When SrFeAlSe₄ (space group P4/nbm) is calculated with hybrid DFT (HSE06), the volumetric mass density is 4.239 g/cm³, the mean distance to the closest neighbouring atom is 2.525 Å, the lattice parameter along the a axis is 7.823 Å, the unit-cell edge length c is 6.226 Å and the ⟨d_NN⟩ (Fe site, 4-fold coordination) is 2.426 Å.

We ran PBE0-1/3 on Hg₂MgZn₃S₆ (space group Pm) and found that its calculated lowest direct band-gap energy E_dir is 3.109 eV.